Q: What does r2SCAN give for N3 O1 Zr4 (Pm-3m, #221)?
A: The mass density is 7.30 g/cm^3, the energy above the convex hull of competing phases is 114 meV/atom, the cohesive energy is 7.07 eV/atom and the DOS at the Fermi level is 0.36 per eV per atom.

Q: What does r2SCAN+U+rVV10 give for Mn1 O4 Sc2 (Fd-3m, #227)?
A: The mass density is 4.04 g/cm^3.